Calculated properties

Compound  Space group  System  Method  Net spin moment of the cell [μB]  Largest spin moment on one atom [μB]
Sb2Se2Te  No. 160  Re_{Sb} center (next to 6 Se), 7.14% Re-doped  BEEF-vdW  2.007  1.399